{"formula": "Ni5Si", "sg": "P-62m", "case": "Ag substituting for Ni (next to 9 Ni and 3 Si), 1 in 30", "xc": "r2SCAN", "density of electronic states g(E) within roughly 0.4 eV on either side of the Fermi level [states/eV per atom]": 1.234}
{"formula": "W2Nb2S7Te", "sg": "#156", "case": "substitutional Ta impurity at the W site (site 2 of 2), 1 out of 6", "xc": "rev-vdW-DF2", "density of electronic states g(E) within roughly 0.4 eV on either side of the Fermi level [states/eV per atom]": 0.501}
{"formula": "SnInAg6", "sg": "#187", "case": "neutral Sn-on-Ag antisite (site 1 of 2), 24 atoms/cell", "xc": "r2SCAN+D3(BJ)-ATM+SOC", "remark": "doubtful", "density of electronic states g(E) within roughly 0.4 eV on either side of the Fermi level [states/eV per atom]": 0.282}
{"formula": "ordered Hf0.75Zr2.25O", "sg": "#155", "case": "substitutional F impurity at the O site (next to 3 Hf and 3 Zr), 1 out of 8", "xc": "r2SCAN+D3(BJ)", "density of electronic states g(E) within roughly 0.4 eV on either side of the Fermi level [states/eV per atom]": 0.542}
{"formula": "Ta3W2Mo2P7", "sg": "P3m1", "case": "neutral B interstitial, 42-atom cell", "xc": "MS-PBEl", "density of electronic states g(E) within roughly 0.4 eV on either side of the Fermi level [states/eV per atom]": 0.377}
{"formula": "CoRu3La2", "sg": "#166", "case": "substitutional Ba impurity at the La site, 1 out of 8", "xc": "PBEsol", "density of electronic states g(E) within roughly 0.4 eV on either side of the Fermi level [states/eV per atom]": 1.387, "spin polarization around the Fermi energy [%]": -25.22, "net magnetic moment of the simulation cell (spin only) [μ_B]": 3.804, "maximum local spin moment [μ_B]": 0.968}
{"formula": "Cu6Ta7", "sg": "#166", "xc": "r2SCAN+SOC", "density of electronic states g(E) within roughly 0.4 eV on either side of the Fermi level [states/eV per atom]": 0.728}
{"formula": "Ni4RhNb", "sg": "#216", "case": "neutral Rh-on-Nb antisite, 24 atoms/cell", "xc": "mBEEF", "density of electronic states g(E) within roughly 0.4 eV on either side of the Fermi level [states/eV per atom]": 0.799, "spin polarization around the Fermi energy [%]": -32.32, "net magnetic moment of the simulation cell (spin only) [μ_B]": 10.34, "maximum local spin moment [μ_B]": 0.802}
{"formula": "HfIr6Ga5", "sg": "Immm", "case": "neutral Ir-on-Ga antisite (next to 4 Ga, 2 Hf and 8 Ir), 24-atom cell", "xc": "HISS", "density of electronic states g(E) within roughly 0.4 eV on either side of the Fermi level [states/eV per atom]": 0.224}
{"formula": "Pd3Zr3Mg2", "sg": "#193", "case": "neutral Zr-on-Mg antisite, 32 atoms/cell", "xc": "LDA", "density of electronic states g(E) within roughly 0.4 eV on either side of the Fermi level [states/eV per atom]": 0.902}
{"formula": "NbVSr2O6", "sg": "#12", "case": "substitutional Lu impurity at the Sr site, 1 out of 6", "xc": "r2SCAN", "density of electronic states g(E) within roughly 0.4 eV on either side of the Fermi level [states/eV per atom]": 0.182, "spin polarization around the Fermi energy [%]": 94.65, "net magnetic moment of the simulation cell (spin only) [μ_B]": 7, "maximum local spin moment [μ_B]": 1.864}
{"formula": "Pd3Ni5B4", "sg": "#8", "xc": "BEEF-vdW", "density of electronic states g(E) within roughly 0.4 eV on either side of the Fermi level [states/eV per atom]": 0.467}
{"formula": "La8GeSe7", "sg": "I4/mmm", "case": "neutral H interstitial, 32-atom cell", "xc": "r2SCAN+SOC", "density of electronic states g(E) within roughly 0.4 eV on either side of the Fermi level [states/eV per atom]": 0.504}
{"formula": "Ti5Ru4Pd", "sg": "P4/mmm", "case": "neutral Pd vacancy, 40-atom cell", "xc": "r2SCAN", "density of electronic states g(E) within roughly 0.4 eV on either side of the Fermi level [states/eV per atom]": 0.510}
{"formula": "Bi2AuMg6", "sg": "#189", "xc": "PBEsol", "density of electronic states g(E) within roughly 0.4 eV on either side of the Fermi level [states/eV per atom]": 0.269}
{"formula": "AuFe3O", "sg": "#63", "case": "substitutional S impurity at the O site, 1 out of 6", "xc": "PBEsol", "density of electronic states g(E) within roughly 0.4 eV on either side of the Fermi level [states/eV per atom]": 0.766, "spin polarization around the Fermi energy [%]": -47.52, "net magnetic moment of the simulation cell (spin only) [μ_B]": 49.98, "maximum local spin moment [μ_B]": 2.841}
{"formula": "Sn5Mg", "sg": "#189", "case": "neutral Sn-on-Mg antisite, 36 atoms/cell", "xc": "PBEsol", "remark": "doubtful", "density of electronic states g(E) within roughly 0.4 eV on either side of the Fermi level [states/eV per atom]": 0.504}
{"formula": "Pt4Pd3", "sg": "Immm", "case": "neutral Pd vacancy (next to 2 Pd and 10 Pt), 35-atom cell", "xc": "r2SCAN", "density of electronic states g(E) within roughly 0.4 eV on either side of the Fermi level [states/eV per atom]": 1.512}
{"formula": "AlAu14Mg", "sg": "#123", "case": "substitutional Cu impurity at the Au site (site 4 of 5), 1 out of 28", "xc": "HSE06", "density of electronic states g(E) within roughly 0.4 eV on either side of the Fermi level [states/eV per atom]": 0.268}
{"formula": "NiPdGe", "sg": "#129", "case": "substitutional Ga impurity at the Ni site, 12.5% Ga-doped", "xc": "LDA", "density of electronic states g(E) within roughly 0.4 eV on either side of the Fermi level [states/eV per atom]": 0.426}
{"formula": "Ti3CN2", "sg": "#129", "xc": "HSE06", "density of electronic states g(E) within roughly 0.4 eV on either side of the Fermi level [states/eV per atom]": 0.261}
{"formula": "MnFe2Co8Ni", "sg": "Cmm2", "case": "neutral Co vacancy (next to 11 Co and 1 Ni), 36-atom cell", "xc": "PBEsol", "remark": "doubtful", "density of electronic states g(E) within roughly 0.4 eV on either side of the Fermi level [states/eV per atom]": 1.319, "spin polarization around the Fermi energy [%]": -25.63, "net magnetic moment of the simulation cell (spin only) [μ_B]": 51.42, "maximum local spin moment [μ_B]": 2.544}
{"formula": "Ag3PdLa4", "sg": "#123", "case": "substitutional Li impurity at the Ag site (14-fold site), 1 out of 12", "xc": "AM05", "density of electronic states g(E) within roughly 0.4 eV on either side of the Fermi level [states/eV per atom]": 1.054}
{"formula": "In2Pt3", "sg": "#194", "case": "substitutional Na impurity at the In site (site 2 of 3), 1 out of 16", "xc": "PBEsol", "density of electronic states g(E) within roughly 0.4 eV on either side of the Fermi level [states/eV per atom]": 0.318}
{"formula": "Ta4SiC2", "sg": "Cmcm", "case": "neutral H interstitial, 42-atom cell", "xc": "r2SCAN+SOC", "density of electronic states g(E) within roughly 0.4 eV on either side of the Fermi level [states/eV per atom]": 0.352}
{"formula": "Zn4Pt3La2Mg", "sg": "#21", "xc": "HSE06", "density of electronic states g(E) within roughly 0.4 eV on either side of the Fermi level [states/eV per atom]": 0.432}
{"formula": "LaNi6Si4", "sg": "P-6m2", "xc": "HISS", "density of electronic states g(E) within roughly 0.4 eV on either side of the Fermi level [states/eV per atom]": 0.404}
{"formula": "RhIr4Mo5", "sg": "#123", "case": "substitutional W impurity at the Mo site (site 2 of 3), 10% W-doped", "xc": "r2SCAN", "density of electronic states g(E) within roughly 0.4 eV on either side of the Fermi level [states/eV per atom]": 0.573}
{"formula": "Ti2NbPd8", "sg": "P-1", "case": "Cu substituting for Pd (site 1 of 4), 1 in 24", "xc": "r2SCAN", "density of electronic states g(E) within roughly 0.4 eV on either side of the Fermi level [states/eV per atom]": 0.553}
{"formula": "TiAlV2C4", "sg": "P-1", "xc": "r2SCAN+rVV10", "density of electronic states g(E) within roughly 0.4 eV on either side of the Fermi level [states/eV per atom]": 0.313}
{"formula": "Ti2B", "sg": "#12", "xc": "PBEsol", "density of electronic states g(E) within roughly 0.4 eV on either side of the Fermi level [states/eV per atom]": 0.767, "arithmetic mean of the Voigt and Reuss shear moduli [GPa]": 98.75, "isotropic Young's modulus in the Voigt–Reuss–Hill (VRH) scheme [GPa]": 245.7, "VRH Poisson's ratio": 0.244, "polycrystalline longitudinal sound velocity [km/s]": 7.913, "polycrystalline transverse sound velocity [km/s]": 4.607}
{"formula": "Pt4Sc2YLa", "sg": "#123", "xc": "r2SCAN", "density of electronic states g(E) within roughly 0.4 eV on either side of the Fermi level [states/eV per atom]": 0.606}